At the HSE06 on r²SCAN geometries level, an O atom (bonded to 3 Ga; 2.47 Å from the defect) at an O vacancy (charge +2; the missing O was bonded to 3 Ga; nearest metals Ga at 1.8 Å, Ga at 2.2 Å, Ga at 2.4 Å, Ga at 2.4 Å and Ga at 3.2 Å) in amorphous Ga2O3 (remark: such values missed their lab check; a learned potential made the glass; includes a lasting rearrangement of the glass) shows a quadrupole coupling C_Q of ¹⁷O of 5.74 MHz.

At the r²SCAN+rVV10//rev-vdW-DF2 level, H adatom on Mo(110) precovered with 4.6 H atoms per nm² (periodic surface cell of 1.75 square nanometres) (remark: the same calculation in rev-vdW-DF2 missed its lab check on clean surfaces) shows a formation energy (against H2(g)) of -0.86 eV.

According to optB86b-vdW on r²SCAN geometries, vacancy-mediated migration of copper in RuTi (space group Pm-3m) (on the Ti sublattice, in a pair with one Ti vacancy) (remark: not checked against measurements; an upper bound; activation energies built on it missed their lab check) has a migration barrier (in all three dimensions) of 2.62 eV and a top of the highest hop in which the guest moves (above the lowest guest-vacancy pair) of 2.03 eV.

According to LAK on r²SCAN geometries, an O atom (bonded to 3 Ga at 1.83 to 1.90 Å) in a-InGaZnO<sub>4</sub> (low density, 5.53 g/cc) (undefected host, quenched structure no. 7) (remark: such values missed their lab check; a learned potential made the glass) has a quadrupole coupling C_Q of ¹⁷O of 4.00 MHz.

At the r²SCAN-D4//PBE0-D3(BJ) level, the gas-phase reaction Ir(MeCp)(chd) + HF → IrF(chd) + MeCpH (chd: 1,3-cyclohexadiene) (remark: not checked against measurements) shows a reaction enthalpy at 298 K of 154.8 kJ/mol.

According to r²SCAN, P on Si's site next to Sn on Si's site in α-quartz SiO2 (space group P3221) (charge +1, atom: O with 1 P at 1.52 Å and 1 Sn at 1.98 Å, 1.5 Å from the defect) has a Bader charge of O (ground state) of -1.45 e and a change in the Bader charge of O (from the perfect crystal) of 0.17 e.

According to r²SCAN, a Ga atom (with a share of the trapped electrons; neighbours O at 1.90, 1.99, 2.00 and 2.20 Å; nearest metal Zn at 2.45 Å; 2.6 Å from the defect) at interstitial H (charge -1; as a hydroxyl; nearest metals Ga at 2.5 Å, Ga at 2.6 Å, Ga at 2.6 Å, Ga at 2.6 Å and In at 2.6 Å) in non-crystalline In–Ga–Zn oxide with [In]:[Ga]:[Zn] = 1:2:1 (remark: such values missed their lab check; a learned potential made the glass; metals trap two of the electrons, and in HSE06 such forms are almost never as stable as charge +1) has a quadrupole coupling C_Q of ⁷¹Ga of -22.0 MHz and a field-gradient asymmetry η of 0.30.

According to HSE, a Si dangling bond (backed by three C) near the interface of Al2O3 on 4H-SiC(0001) (0.9 Å into the 4H-SiC from interface 1, the Si face, (0001), of 4H-SiC against Al2O3, total charge +1, reaction: Si-H + H on an anion → bare Si + H2) (remark: one path at one site in one model; the end was held apart, and is no minimum; the H2 is bound to the site; this method missed its lab check) has a reaction energy (final less initial state) of 1.27 eV.